formula	case	method	remark	activation energy of the reaction from the adsorbed state, from the local Arrhenius slope at 250 °C [eV]	common logarithm of the forward reaction rate coefficient (per second, from the adsorbed state) at 250 °C	log10(k_−1/s⁻¹) for the reverse step at 250 °C	lg of the reactive collision probability at the surface at 250 °C
amorphous SiO2 with 4.1 OH per nm²	reaction O-H* + HfCp(NMe2)3 → O-Hf(C5H5)(NMe2)2* + HNMe2 (HfCp(NMe2)3 = (cyclopentadienyl)tris(dimethylamido)hafnium) at a full inhibitor layer of 2,2,6,6-tetramethyl-3,5-heptanedione (enol) (bound by Hthd + OH* → C11H19O2* + H2O; 1.4 per nm²), less one molecule per cell,, 1.45 nm² cell, gas at 10 Pa	transition-state theory on rev-vdW-DF2//r2SCAN+rVV10	not checked against measurements; from a constrained structure, not a true saddle; one patch of a glass that a learned potential made; the slab has a lower form; with estimated vibrations	0.14	8.9	6.3	-2.4